First-principles data

Within PBEsol on HSE06 geometries, Cu on Ga's site with added H (charge 0; spin moment 1 μB; 3.6 Å into the amorphous InGaZnO4 from the interface; nearest its centre are O at 1.1 Å, O at 1.8 Å and Ga at 2.0 Å) in a stack of SiO2 on InGaZnO4 (both amorphous, model 2) (remark: atoms' shifts narrowly missed their lab check; one small model of the interface; a lower structure may be missing) is found to have a defect-induced initial-state ΔE_B(O 1s) for one atom at a distance of 1.1 Å from the defect center of 1.43 eV, a defect-induced initial-state ΔE_B(O 1s) for one atom at a distance of 1.8 Å from the defect center of 0.50 eV, a defect-induced initial-state ΔE_B(Ga 2p) for one atom at a distance of 2.0 Å from the defect center of 0.29 eV, a defect-induced initial-state ΔE_B(O 1s) for one atom at a distance of 2.2 Å from the defect center of 0.62 eV, a defect-induced initial-state ΔE_B(In 3d) for one atom at a distance of 2.2 Å from the defect center of 0.23 eV and a defect-induced initial-state ΔE_B(Zn 2p) for one atom at a distance of 2.2 Å from the defect center of 0.38 eV.